Simulation summary

## HfF4(100) facet, ligand transfer F* + BF2Cl → Cl* + BF3, which hands Cl to a top Hf atom (originally bonded to 6 F), surface unit cell of 1.52 nm²
RPBE//r2SCAN+rVV10 results
remark: r2SCAN+rVV10 missed its lab check on barriers; a more strongly bound state lies off this path
overall activation energy with desorption included, taken as the largest climb from any state to a later one: 0.67 eV

## In-Ga-Zn oxide (amorphous, 2:1:1 metal atomic ratio), O atom (bonded to 1 In, 1 Ga and 2 Zn at 1.87 to 2.22 Å), sample 8, generated by quenching, no defect introduced
HSE06 on r2SCAN geometries results
remark: such values missed their lab check; a learned potential made the glass; the sign means little, as η is near 1
¹⁷O quadrupole coupling constant (C_Q): -3.20 MHz

## gaseous BCl(AsH3), name: (arsine)chloroboron
r2SCAN-D4//ωB97X-D3(BJ) results
remark: not checked against measurements; the neutral has a lower form; this method's vertical and adiabatic electronic energies are in an impossible order, so at least one is poor
EA_ad (rearranged anion structure): 3.48 eV

## ferroelectric LiTaO3 [R3c], Fe on Ta's site
HSE06 results
remark: a further charge may be stable; this method missed its lab check
lowest thermodynamically stable charge state: -3 e